First-principles data

formula; symmetry; method; remark; formation energy [eV/atom]
BaPt2Al2; I4/mmm; PBEsol; -; -0.89
RbLiCdS2; I-4m2, tetragonal; PBEsol+D3(BJ); doubtful: it includes the strain energy of another functional's geometry; -1.16
Pb5CdS6; C2/m, monoclinic; LDA; doubtful: it includes the strain energy of another functional's geometry; -0.58
LiCd2InSe4; I-42m, tetragonal; AM05; -; -0.72